First-principles data

Within PBEsol ΔSCF on r2SCAN geometries, N on As's site next to Se on As's site in zinc-blende GaAs (space group F-43m) (charge +1, atom: Se with 4 Ga at 2.54 to 2.65 Å, part of the defect) (remark: such values missed their lab check, which had only other elements; one k-point can split like atoms by about 0.3 eV) is found to have a Se 3d XPS chemical shift vs. Se on the As site (q = +1) of -0.08 eV.

Within HSE06 ΔSCF on r2SCAN geometries, a tin substitutional on zinc in ZnSe (zinc selenide) (charge 0, atom: Se with 3 Zn at 2.43 Å and 1 Sn at 2.82 Å, 2.8 Å from the defect) (remark: such values missed their lab check, which had only other elements) is found to have a Se 3d BE shift vs. pristine crystal of -0.46 eV.

Selenium on a lattice site next to tellurium on a lattice site in Si (silicon) (charge 0, atom: Se with 3 Si at 2.43 Å, part of the defect) was studied in HSE06 ΔSCF on r2SCAN geometries (remark: such values missed their lab check, which had only other elements; one k-point can split like atoms by about 0.3 eV; less sure, as charge may have moved towards the hole), where its Se 3d XPS chemical shift vs. Se on the Si site (q = 0) equals -0.90 eV.